Simulation summary

Within r2SCAN meta-GGA, orthorhombic In$_{6}$YZr$_{5}$ (001) (Immm, no. 71) (13.4-Å-thick slab) is found to have a vacuum work function of 3.96 eV.

Within DFT (PBEsol), orthorhombic N$_{4}$NbTa$_{3}$ (100) (Imm2, no. 44) (5.9-Å-thick slab) is found to have a vacuum work function of 4.36 eV.

tetragonal C$_{4}$MoNb$_{2}$Ti (100) (I$\bar{4}$m2, no. 119) (6.6-Å-thick slab) was studied in HSE06 hybrid DFT, where its vacuum work function equals 3.66 eV.

The (100) surface of Sc2AlSi2 (P4/mbm) (19.6 Å film) was studied in HSE06 hybrid DFT, where its vacuum work function equals 3.60 eV.

monoclinic Cu$_{2}$Te$_{3}$Zr (001) (C2/m, no. 12) (7.1-Å-thick slab) was studied in r2SCAN meta-GGA, where its vacuum work function equals 4.20 eV.

A slab cut parallel to the (001) plane of Au$_{2}$Zn$_{4}$Zr$_{3}$ (~14 Å thick ({10-11} of the parent hexagonal lattice)) was studied in HSE06 hybrid DFT, where its vacuum work function equals 4.22 eV.

hexagonal GaZr$_{2}$ (11$\bar{2}$0) (P6$_{3}$/mmc, no. 194) (9.6-Å-thick slab) was studied in r²SCAN+rVV10, where its vacuum work function equals 4.07 eV.

rhombohedral GaHf$_{2}$N (11$\bar{2}$0) (R3m, no. 160) (6.3-Å-thick slab) was studied in r2SCAN meta-GGA, where its vacuum work function equals 3.37 eV.

Within DFT (PBEsol), the (010) surface of V5Mn6Si (Cmmm) (6.0 Å film) (remark: doubtful) is found to have a vacuum work function of 5.04 eV.

Within PBEsol+SOC, orthorhombic Ni$_{3}$V$_{2}$ (001) (Cmcm, no. 63) (4.1-Å-thick slab) is found to have a vacuum work function of 4.79 eV.

Within r2SCAN meta-GGA, rhombohedral K$_{4}$Sb$_{2}$Zn (10$\bar{1}$0) (R$\bar{3}$m, no. 166) (6.9-Å-thick slab) is found to have a vacuum work function of 2.84 eV.

heazlewoodite-type nickel subselenide (10$\bar{1}$0) (8.6-Å-thick slab) was studied in DFT (PBEsol), where its vacuum work function equals 4.92 eV.

Within SG4, the (110) surface of PtHg (P4/mmm) (8.4 Å film) (remark: doubtful) is found to have a vacuum work function of 4.66 eV.

Within HSE06 hybrid DFT, orthorhombic CuSiZr (001) (Pnma, no. 62) (7.2-Å-thick slab) is found to have a vacuum work function of 3.27 eV.

monoclinic MoTi$_{4}$ (010) (P2$_{1}$/m, no. 11) (4.4-Å-thick slab) was studied in r2SCAN meta-GGA, where its vacuum work function equals 3.87 eV.

Within DFT (PBEsol), Se-site S (site 1 of 3) in a sheet of Se$_{3}$TeW$_{2}$ (8.33% S doping) (remark: doubtful) is found to have a vacuum work function of 5.00 eV.